[r²SCAN] Fe₄Sb in I4/mmm: net magnetization = 2.2 Bohr magnetons per atom
[r2SCAN+U] Cu₂Co₃O₅ in P3̄m1 (remark: the magnetic order is undecided): net magnetization = 0.5 Bohr magnetons per atom
[r²SCAN] KTlBiF6 in P21/c: net magnetization = 0.0 Bohr magnetons per atom
[r2SCAN+rVV10] TiNb₄Se₈ in P6₃/mmc: net magnetization = 0.0 Bohr magnetons per atom
[r²SCAN] FeCo₄Ga₃ in P4/mmm: net magnetization = 0.0 Bohr magnetons per atom
[r2SCAN+U+rVV10] BiNi₃O₆ in P3̄1c: net magnetization = 0.0 Bohr magnetons per atom
[r²SCAN] Zn₂Ga₂O₅ in Cmc2₁: net magnetization = 0.0 Bohr magnetons per atom
[r²SCAN] SrBeI4 in I41/a: net magnetization = 0.0 Bohr magnetons per atom
[r²SCAN] RuRe2O6 in Pbcn: net magnetization = 0.0 Bohr magnetons per atom
[vdW-DF3-opt2] Bi₂GeTe₄ in R3̄m: net magnetization = 0.0 Bohr magnetons per atom
[r²SCAN] NiTi2NbN5 in P21: net magnetization = 0.0 Bohr magnetons per atom
[r2SCAN+rVV10] BaZnTi₂N₄ in P4/nmm: net magnetization = 0.0 Bohr magnetons per atom